Simulation summary

| crystal | symmetry | theory | remark | highest-frequency Γ mode without LO–TO splitting [cm^-1] |
|---|---|---|---|---|
| Zr₃CN₂ | P3̄m1 | MACE-MPA-0 (machine-learned potential) | without LO-TO splitting | 548 |
| GdPtSb | F-43m | CHGNet 0.3.0 (machine-learned potential) | without LO-TO splitting | 99 |